First-principles data

compound, case, method, remark, result
"EtSH adsorbed on hydroxylated tetragonal SrTiO3(001), SrO-ended, with 3.3 OH that bridge two Sr and 3.3 lattice OH per nm²", molecularly adsorbed at 0.83 per nm², ωB97M-V//r2SCAN+rVV10, "not checked against measurements; the real surface's reconstruction is left out; the surface is metastable, as it has a lower form; at best metastable, as a reacted form is lower in r2SCAN+rVV10", E_ad (negative values indicate attraction to the surface) -0.76 eV
SiH3(NMe2) adsorbed on β-Si3N4(10-10) with 4.5 NH2 and 4.5 NH per nm², molecularly adsorbed at 0.76 per nm², HSE06-D3//r2SCAN+rVV10, not checked against measurements, E_ad (negative values indicate attraction to the surface) -0.62 eV
N2O on fluorinated cubic bixbyite Y2O3(111) with F_br at 3.1 nm⁻², molecularly adsorbed at 0.52 per nm², rev-vdW-DF2//r2SCAN+rVV10, not checked against measurements, E_ad (negative values indicate attraction to the surface) -0.37 eV
SiH3Cl adsorbed on Ru/Si-terminated CsCl-type RuSi(110) precovered with 2.1 tmm per nm², "0.97 nm² cell, tmm: trimethylenemethane", RPBE//rev-vdW-DF2, the same calculation in rev-vdW-DF2 missed its lab check on clean surfaces; it may split as it lands, "adsorption energy, with more negative values meaning stronger binding -0.84 eV"
CH3CH2I adsorbed on C6H6-precovered Mo(110) with 1.7 C6H6 per nm², 1.75 nm² surface supercell, r2SCAN+rVV10//rev-vdW-DF2, the same calculation in rev-vdW-DF2 missed its lab check on clean surfaces, "adsorption energy, with more negative values meaning stronger binding -1.41 eV"
N2O adsorbed on Rh(111) precovered with 9.9 CO per nm², 1.01 nm² cell, RPBE//rev-vdW-DF2, the same calculation in rev-vdW-DF2 missed its lab check on clean surfaces, "adsorption energy, with more negative values meaning stronger binding 0.41 eV; change in E_ads with respect to the pristine surface (positive = less strongly bound) 0.18 eV"
"acetylacetone (enol) adsorbed on AlN(10-10), with one OH on each top Al and one H on each top N", "coverage 1.08 per nm², intact", rev-vdW-DF2//r2SCAN+rVV10, "not checked against measurements; the surface is metastable, as it has a lower form", E_ad (negative values indicate attraction to the surface) -0.56 eV
SiMe3(NHSiMe3) adsorbed on bare hexagonal La2O3(0001), molecularly adsorbed at 0.83 per nm², RPBE-D3//r2SCAN+rVV10, not checked against measurements, E_ad (negative values indicate attraction to the surface) -0.75 eV
"acetylacetone (enol) adsorbed on GaN(0001), with three F for every four top Ga atoms", molecularly adsorbed at 0.95 per nm², r2SCAN+rVV10, not checked against measurements; the slab has an unscreened polarization field; a bond of the surface opens, E_ad (negative values indicate attraction to the surface) -2.88 eV
Ru(Me-amd)2(CO)2 adsorbed on Al-terminated RuAl(100) precovered with 1.9 CH3CH(CH2)CH3 per nm², "1.61 nm² cell, Me-amd: N,N'-dimethylacetamidinate", RPBE//rev-vdW-DF2, the same calculation in rev-vdW-DF2 missed its lab check on clean surfaces, "adsorption energy, with more negative values meaning stronger binding 0.32 eV; change in E_ads with respect to the pristine surface (positive = less strongly bound) 0.39 eV"
CH3 adsorbed on Si-terminated PtSi(011) (axes b < a < c) precovered with 15.8 Si per nm², 1.58 nm² surface supercell, optB88-vdW//rev-vdW-DF2, the same calculation in rev-vdW-DF2 missed its lab check on clean surfaces; the surface itself rearranges; the layer rearranges into a lower form than its reference; the search may have missed a lower arrangement of the layer, "adsorption energy, with more negative values meaning stronger binding -3.07 eV; change in E_ads with respect to the pristine surface (positive = less strongly bound) -0.08 eV"
"HCOOH on unpassivated, bare Pd(111)", molecularly adsorbed at 0.95 per nm², r2SCAN+rVV10, this method missed its lab check, E_ad (negative values indicate attraction to the surface) -0.81 eV
Ni(acac)2 adsorbed on Al/Ni-terminated NiAl(110) precovered with 11.0 H per nm², "1.64 nm² cell, acac: acetylacetonate", RPBE//rev-vdW-DF2, the same calculation in rev-vdW-DF2 missed its lab check on clean surfaces, "adsorption energy, with more negative values meaning stronger binding 0.30 eV; change in E_ads with respect to the pristine surface (positive = less strongly bound) 0.23 eV"
MeCpH adsorbed on Si-terminated HfSi(210) (axes b < c < a), MeCpH: 1-methylcyclopentadiene, RPBE//rev-vdW-DF2, the same calculation in rev-vdW-DF2 missed its lab check, "adsorption energy, with more negative values meaning stronger binding 0.10 eV; energy of formation from CH4(g) and H2(g) 7.23 eV"
"SiH3CH3 adsorbed on Si-terminated RhSi(011) (MnP type, axes b < a < c) carrying 8.8 preadsorbed Cl per nm²", 1.58 nm² surface supercell, rev-vdW-DF2, this method missed its lab check on clean surfaces; a pose with a barely broken bond is lower; an adsorbed state may be short-lived, "adsorption energy, with more negative values meaning stronger binding -0.26 eV"
Si2H6 adsorbed on the PF3-precovered Si-terminated Mo3Si(110) surface (3.7 PF3/nm²), 1.35 nm² surface supercell, optB88-vdW//rev-vdW-DF2, "the same calculation in rev-vdW-DF2 missed its lab check on clean surfaces; the layer rearranges into a higher form than its reference, and a lower one may exist", "adsorption energy, with more negative values meaning stronger binding -0.87 eV"
atomic nitrogen on the bare IrO2(110) surface, adsorbate loading of 0.83 per nm², r2SCAN+rVV10, "this method missed its lab check; the thin slab distorts; at best metastable, as a reacted form is lower in r2SCAN+rVV10; a bond of the surface opens", "E_ad (negative values indicate attraction to the surface) -3.57 eV; adsorption energy E_ads, with ½ E(N2) as the adsorbate reference 1.22 eV"
"SiH2(NHtBu)2 adsorbed on 4H-SiC(0001), with one H on each top Si atom", molecularly adsorbed at 0.64 per nm², RPBE-D3//r2SCAN+rVV10, not checked against measurements, E_ad (negative values indicate attraction to the surface) -0.52 eV
GaMe3 adsorbed on α-quartz SiO2(0001) with 9.7 F per nm², molecularly adsorbed at 0.70 per nm², HSE06-D3//r2SCAN+rVV10, not checked against measurements, E_ad (negative values indicate attraction to the surface) -0.36 eV
B2H6 adsorbed on bare Cu(100), "coverage 0.99 per nm², intact", vdW-DF2, the same calculation in r2SCAN+rVV10 missed its lab check, E_ad (negative values indicate attraction to the surface) -0.21 eV
adsorbed cyclo[CH2CH2CH2CH2CH2] on the Al-terminated Ni2Al3(10-11) surface, -, r2SCAN+rVV10//rev-vdW-DF2, the same calculation in rev-vdW-DF2 missed its lab check, "adsorption energy, with more negative values meaning stronger binding -0.41 eV; energy of formation from CH4(g) and H2(g) 3.52 eV"
"NO* on TiSi2(131) (C54 phase, Si/Ti termination, cell with a < b < c)", -, optB88-vdW//rev-vdW-DF2, the same calculation in rev-vdW-DF2 missed its lab check, "adsorption energy, with more negative values meaning stronger binding -3.78 eV; ΔE_form with NH3, H2O and H2 gases as the energy reference 0.32 eV"
SiCl4 on Ni/Si-terminated NiSi(111) with 1.7 preadsorbed CH2CHCH2 per nm², 1.16 nm² surface supercell, r2SCAN+rVV10//rev-vdW-DF2, the same calculation in rev-vdW-DF2 missed its lab check on clean surfaces, "adsorption energy, with more negative values meaning stronger binding -0.48 eV; change in E_ads with respect to the pristine surface (positive = less strongly bound) -0.05 eV"
PF3 adsorbed on Si-terminated IrSi(011) (axes b < a < c) precovered with 10.2 P per nm², 1.57 nm² cell, r2SCAN+rVV10//rev-vdW-DF2, "the same calculation in rev-vdW-DF2 missed its lab check on clean surfaces; the surface itself rearranges; the layer rearranges into a higher form than its reference, and a lower one may exist", "adsorption energy, with more negative values meaning stronger binding -0.80 eV; change in E_ads with respect to the pristine surface (positive = less strongly bound) 0.89 eV"
NHNH* on Ir(100), -, r2SCAN+rVV10//rev-vdW-DF2, the same calculation in rev-vdW-DF2 missed its lab check, "adsorption energy, with more negative values meaning stronger binding -3.62 eV; energy of formation from NH3(g) and H2(g) -0.04 eV"
SiH2I2* on Si-terminated tetragonal MoSi2(112) with F* preadsorbed at 14.5 nm⁻², 1.24 nm² surface supercell, rev-vdW-DF2, this method missed its lab check on clean surfaces; the surface itself rearranges; an adsorbed state may be short-lived; the layer has a lower arrangement that the search missed; may include a further rebuilding of the surface, "adsorption energy, with more negative values meaning stronger binding -0.40 eV; change in E_ads with respect to the pristine surface (positive = less strongly bound) 0.23 eV"
benzene adsorbed on bare monoclinic HfO2(-111), molecularly adsorbed at 0.76 per nm², rev-vdW-DF2//r2SCAN+rVV10, -, E_ad (negative values indicate attraction to the surface) -0.73 eV
SiH2Cl2 adsorbed on a Co/Si-terminated CoSi(100) slab already carrying 3.2 Me-amd per nm², "1.56 nm² cell, Me-amd: N,N'-dimethylacetamidinate", optB88-vdW//rev-vdW-DF2, the same calculation in rev-vdW-DF2 missed its lab check on clean surfaces; it may split as it lands; the layer has a lower arrangement that the search missed, "adsorption energy, with more negative values meaning stronger binding -0.59 eV"
AlBrCl2 adsorbed on Al-terminated D023-ZrAl3(110), -, RPBE//rev-vdW-DF2, the same calculation in rev-vdW-DF2 missed its lab check, "adsorption energy, with more negative values meaning stronger binding -1.40 eV; formation energy w.r.t. Al(s) + HBr(g) + HCl(g) + H2(g) -4.29 eV"
WF6 precursor or reactant on an unpassivated α-Al2O3(1-102) surface, molecularly adsorbed at 0.82 per nm², rev-vdW-DF2//r2SCAN+rVV10, "not checked against measurements; partly dissociated, with a bond stretched by over 18%; a bond of the surface opens", E_ad (negative values indicate attraction to the surface) -2.82 eV
Ni(CH2CHCH2)2 on the Si-terminated (111) surface of NiSi2 precovered with 15.6 Ni/nm², 1.15 nm² surface supercell, optB88-vdW//rev-vdW-DF2, the same calculation in rev-vdW-DF2 missed its lab check on clean surfaces; an adsorbed state may be short-lived, "adsorption energy, with more negative values meaning stronger binding -2.32 eV"
CH4 on the bare GaP(110) surface, molecularly adsorbed at 0.80 per nm², HSE06-D3//r2SCAN+rVV10, the same calculation in r2SCAN+rVV10 missed its lab check, E_ad (negative values indicate attraction to the surface) -0.23 eV